* 1T'-MoTe2, 2D form, 2 ML: DFT-PBE (remark: doubtful) near-Fermi-level density of states (DOS, window half-width ≈ 0.2 eV) 0.290 states/eV per atom
* (001) epsilon-FeSi-type NiSi surface, film 4.5 angstroms in thickness: DFT-PBEsol near-Fermi-level density of states (DOS, window half-width ≈ 0.2 eV) 0.328 states/eV per atom
* (111) L12 Co3Nb surface, film 6.2 angstroms in thickness: vdW-DF-cx near-Fermi-level density of states (DOS, window half-width ≈ 0.2 eV) 1.791 states/eV per atom
* bcc Fe [Im-3m], (110) surface, 10.0 Å film: DFT-PBE near-Fermi-level density of states (DOS, window half-width ≈ 0.2 eV) 1.108 states/eV per atom, maximum local spin moment 2.640 Bohr magnetons
* B2 AlSc [#221]: DFT-PBEsol near-Fermi-level density of states (DOS, window half-width ≈ 0.2 eV) 0.399 states/eV per atom, average band velocity magnitude at EF 4.543 10⁵ m/s
* (11-20) WC-type MoN surface [#187], film 7.1 angstroms in thickness: DFT (LDA) near-Fermi-level density of states (DOS, window half-width ≈ 0.2 eV) 0.710 states/eV per atom
* AlTi, (110)-oriented slab, slab thickness ca. 8 Å, Miller indices {100} in the underlying cubic lattice, Hg substitution at the outermost Al positions: DFT-PBEsol near-Fermi-level density of states (DOS, window half-width ≈ 0.2 eV) 1.191 states/eV per atom, spin polarisation of the electronic states near the Fermi level 0.82 %, maximum local spin moment 0.156 Bohr magnetons
* TiCu2Al [P4mm], (110) surface, 4.1 Å film: DFT-r2SCAN near-Fermi-level density of states (DOS, window half-width ≈ 0.2 eV) 0.714 states/eV per atom
* (0001) Ta2Ti surface [#164], film 14.1 angstroms in thickness: vdW-DF2 near-Fermi-level density of states (DOS, window half-width ≈ 0.2 eV) 1.654 states/eV per atom
* (110) bcc Ta surface, film 9.3 angstroms in thickness: r2SCAN+rVV10 near-Fermi-level density of states (DOS, window half-width ≈ 0.2 eV) 1.222 states/eV per atom
* CrAu3 [Pm-3m], (111) surface, 4.7 Å film: DFT-PBEsol (remark: doubtful) near-Fermi-level density of states (DOS, window half-width ≈ 0.2 eV) 0.631 states/eV per atom
* (11-20) PW surface [#187], film 4.8 angstroms in thickness: PW91 near-Fermi-level density of states (DOS, window half-width ≈ 0.2 eV) 0.278 states/eV per atom
* (110) BiIn surface [#216], film 19.3 angstroms in thickness: DFT-PBE (remark: doubtful) near-Fermi-level density of states (DOS, window half-width ≈ 0.2 eV) 0.066 states/eV per atom
* N2TaW [#156]: DFT (LDA) near-Fermi-level density of states (DOS, window half-width ≈ 0.2 eV) 0.771 states/eV per atom
* IrPtSi2 [Pmc21], (010) surface, 12.2 Å film: DFT (LDA) (remark: doubtful) near-Fermi-level density of states (DOS, window half-width ≈ 0.2 eV) 0.213 states/eV per atom
* (100) Ni5Pt surface [#65], film 3.6 angstroms in thickness: DFT-PBE near-Fermi-level density of states (DOS, window half-width ≈ 0.2 eV) 1.633 states/eV per atom, spin polarisation of the electronic states near the Fermi level -78.88 %, maximum local spin moment 0.800 Bohr magnetons
* (010) HfN3TiZr surface [#44], film 6.7 angstroms in thickness: DFT-PBE near-Fermi-level density of states (DOS, window half-width ≈ 0.2 eV) 0.338 states/eV per atom
* LuIn3 [Pm-3m], (111) surface, 5.2 Å film: revPBE+D3(BJ) (remark: doubtful) near-Fermi-level density of states (DOS, window half-width ≈ 0.2 eV) 0.793 states/eV per atom
* (110) Ge4NbTi surface [#22], film 8.6 angstroms in thickness: DFT-r2SCAN near-Fermi-level density of states (DOS, window half-width ≈ 0.2 eV) 0.632 states/eV per atom
* (11-20) AlBaSi surface [#187], film 10.7 angstroms in thickness: SCAN near-Fermi-level density of states (DOS, window half-width ≈ 0.2 eV) 0.545 states/eV per atom
* TiNbC2 [R-3m], (10-10) surface, 5.4 Å film: DFT-PBE near-Fermi-level density of states (DOS, window half-width ≈ 0.2 eV) 0.605 states/eV per atom
* CSi5, (11-20)-oriented slab, approximately 7 Å thick, {110} in cubic notation: rSCAN near-Fermi-level density of states (DOS, window half-width ≈ 0.2 eV) 0.161 states/eV per atom
* MnN2V [#166]: revPBE near-Fermi-level density of states (DOS, window half-width ≈ 0.2 eV) 0.642 states/eV per atom, average band velocity magnitude at EF 3.647 10⁵ m/s, spin polarisation of the electronic states near the Fermi level 10.99 %, maximum local spin moment 2.885 Bohr magnetons
* Ti4VCN4 [Immm], (001) surface, 22.3 Å film: DFT-PBE near-Fermi-level density of states (DOS, window half-width ≈ 0.2 eV) 0.442 states/eV per atom
* (001) BFe surface [#62], film 7.9 angstroms in thickness: DFT-PBEsol near-Fermi-level density of states (DOS, window half-width ≈ 0.2 eV) 0.666 states/eV per atom, spin polarisation of the electronic states near the Fermi level -46.78 %, maximum local spin moment 1.792 Bohr magnetons
* (10-10) Mo2W surface [#164], film 11.5 angstroms in thickness: DFT-PBEsol near-Fermi-level density of states (DOS, window half-width ≈ 0.2 eV) 0.692 states/eV per atom
* MoW2 [#12]: r2SCAN+rVV10 near-Fermi-level density of states (DOS, window half-width ≈ 0.2 eV) 0.450 states/eV per atom
* (001) NaCl-type BiSc surface, film 14.9 angstroms in thickness: DFT-PBEsol near-Fermi-level density of states (DOS, window half-width ≈ 0.2 eV) 0.196 states/eV per atom
* (110) beta-AgLi surface [#221], film 11.2 angstroms in thickness: DFT (LDA) (remark: doubtful) near-Fermi-level density of states (DOS, window half-width ≈ 0.2 eV) 0.311 states/eV per atom
* (001) GeMo surface [#198], film 5.0 angstroms in thickness: DFT-PBE near-Fermi-level density of states (DOS, window half-width ≈ 0.2 eV) 0.523 states/eV per atom
* CsCl-type AuLu: DFT-r2SCAN near-Fermi-level density of states (DOS, window half-width ≈ 0.2 eV) 0.470 states/eV per atom, average band velocity magnitude at EF 7.679 10⁵ m/s
* (001) β-BMo surface [#63], film 6.1 angstroms in thickness: DFT-PBEsol near-Fermi-level density of states (DOS, window half-width ≈ 0.2 eV) 0.666 states/eV per atom